Within DFT-r2SCAN, the (0001) face of LaInSn3Se5 in R3m is found to have a surface energy of 0.14 J/m². Within DFT-PBEsol, the (112) face of YNiZnSi2 in I-4m2 (without spin polarization) is found to have a surface energy of 1.54 J/m². Within DFT-r2SCAN, the (110) surface of Ag2CuPSe4 in Pmn21 is found to have a surface energy of 0.21 J/m². The (10-1) surface of SOF2 in P21/c was studied in r2SCAN+rVV10, where its surface energy equals 0.16 J/m². The (021) face of Cs3SbTe4 in Pnma was studied in r2SCAN+rVV10, where its surface energy equals 0.26 J/m². Within DFT-r2SCAN, the (100) face of Si16C15N in I-43m is found to have a surface energy of 3.23 J/m². Within r2SCAN+rVV10, the (010) face of KCdBSe3 in Cc (remark: perhaps lowered by a distortion) is found to have a surface energy of 0.38 J/m². Within DFT-r2SCAN, the (001) face of ZnCoS2 in I-42d (remark: may be polar) is found to have a surface energy of 1.03 J/m². Within DFT-r2SCAN, the (11-21) face of RbCuS in P63/mmc is found to have a surface energy of 0.28 J/m². Within DFT-r2SCAN, the (110) face of Co4Be3Al in Im-3m (without spin polarization) is found to have a surface energy of 2.78 J/m². Within DFT-r2SCAN, the (332) face of Ti7GeO16 in Pmmm is found to have a surface energy of 1.12 J/m². Within DFT-PBEsol, the (01-15) face of TiWRe2 in R-3m is found to have a surface energy of 3.68 J/m².